[r²SCAN] nickeline (NiAs) (space group P63/mmc): R(450 nm) = 44 %, R(550 nm) = 63 %, R(633 nm) = 67 %, R(650 nm) = 67 %
[r²SCAN] Mg-Ta-Ru compound MgTa2Ru3 (space group No. 123): R(450 nm) = 54 %, R(550 nm) = 55 %, R(633 nm) = 53 %, R(650 nm) = 54 %